Computed values

Σ9 (114)[1-10] symmetric tilt grain boundary in bcc Fe
functional: DFT (r2SCAN)
remark: not checked against measurements; r2SCAN probably overstates its magnetism
ideal fracture energy referenced to plain, relaxed crystal surfaces: 3.65 J m⁻²

gaseous Hf(OtBu)4, name: tetrakis(tert-butoxo)hafnium
functional: B2GP-PLYP-D3(BJ)//ωB97X-D3(BJ)
remark: not checked against measurements
first vertical ionization energy: 9.01 eV
adiabatic ionisation energy: 8.59 eV

gas-phase reaction [SnI2]2 → 2 SnI2
functional: a collision-limit estimate on ωB97M(2)//PBE0-D3(BJ)
remark: not checked against measurements
common logarithm of an upper bound on the high-pressure-limit rate constant in s⁻¹ at 200 °C: 7.1
common logarithm of an upper bound on the high-pressure-limit rate constant in s⁻¹ at 300 °C: 9.2
common logarithm of an upper bound on the high-pressure-limit rate constant in s⁻¹ at 400 °C: 10.8

gaseous SrBr⁻, singlet, anion of: strontium monobromide
functional: ωB97X-D3(BJ)
zero-point energy: 0.012 eV
harmonic wavenumber (ωe): 197 cm^-1

*CH3C(O)CHO + *O → *CH3C(O)CO + *OH on Cu(111)
functional: harmonic transition-state theory on rev-vdW-DF2
remark: this method missed its lab check on barriers
log10 of the site-normalized forward rate constant in s⁻¹ at unit coverages, 200 °C: 3.5
log10 of the site-normalized forward rate constant in s⁻¹ at unit coverages, 300 °C: 5.4
log10 of the site-normalized forward rate constant in s⁻¹ at unit coverages, 400 °C: 6.7
base-10 logarithm of the per-site reverse rate constant in s⁻¹ at 300 °C and unit coverages: 3.6

zinc-blende boron phosphide, Hf_{B}, charge state +1, off-center Hf, free-carrier scattering neglected
functional: PBEsol (partly with r²SCAN force constants) + T-matrix and Boltzmann transport
remark: the same calculation in r2SCAN missed its lab check on dopants that give free carriers; rough, as it's largely extrapolated to long waves; from a small supercell, whose images affect the defect strongly
κL at 300 K with 1 × 10²¹ defects/cm³: 24.9 W/m·K

iridium (Ir), Fe_{Ir}
functional: DFT-PBEsol
site-projected magnetic moment at the solute, μ_solute: 2.3 Bohr magnetons
defect-induced change in total magnetic moment: 2.3 Bohr magnetons

an isolated pair of neutral Si and Sn atoms, lowest electronic state found, classical scattering by the repulsive part of the potential, Si striking Sn at rest, by laboratory energy
functional: scalar-relativistic r²SCAN
remark: not checked against measurements
nuclear stopping cross section at 124 eV: 148 eV Å²
nuclear stopping cross section at 371 eV: 270 eV Å²
nuclear stopping cross section at 1237 eV: 469 eV Å²

amorphous gallium zinc oxide with an atomic Ga:Zn ratio of 1:5, Zn atom (neighbours O at 1.89, 1.95 and 1.99 Å; H at 1.66 Å; nearest metal Zn at 3.10 Å; 1.66 Å from the defect) at an O vacancy holding two H (charge 0; as two H on metals; the missing O was bonded to 4 Zn; nearest metals Zn at 1.7 Å, Zn at 1.8 Å, Zn at 2.8 Å, Zn at 2.9 Å and Zn at 3.7 Å)
functional: HSE06 on r²SCAN geometries
remark: such values missed their lab check; a learned potential made the glass
⁶⁷Zn NQCC (C_Q): 15.6 MHz
ηQ: 0.86

epitaxial Al0.25Ga0.75N on GaN(0001) with no misfit strain relaxation, Ga atom (bonded to 4 N at 1.95 to 1.96 Å; 6.1 Å into the Al0.25Ga0.75N from the interface at the N face (000-1) of GaN) in a stack
functional: HSE06 ΔSCF
remark: atoms' shifts narrowly missed their lab check; one small model of the interface; the alloy is an ordered stand-in; includes this model's interface dipole
Ga 2p chemical shift from the average binding energy in the bulk-like region of the GaN: 0.10 eV

Ru(0001), with a quarter layer of O in hcp hollows (2×2), surface Ru atom (bonded to H and 9 Ru; 1.2 Å below the adsorbate-free surface's top heavy atom; one of 2 alike) beside reacted SiH3 (split into SiH2 (on O and Ru) and H (on Ru)), coverage 0.99 per nm²
functional: r²SCAN+rVV10
remark: other products may be lower
bond length d(Ru-H): 1.93 Å
Ru-Ru bond length (min): 2.54 Å
upper end of the Ru–Ru bond-length range: 2.73 Å

CuAl (C2/m), (201) surface, outer planes as cut: AlCu/Al/Cu2/Cu at depths of 0.0/0.1/0.7/0.8 Å, axes: 12.1 × 4.1 × 6.9 Å
functional: r²SCAN+rVV10//rev-vdW-DF2
remark: not checked against measurements
surface formation energy (at mid-range chemical potentials): 1.7 J m⁻²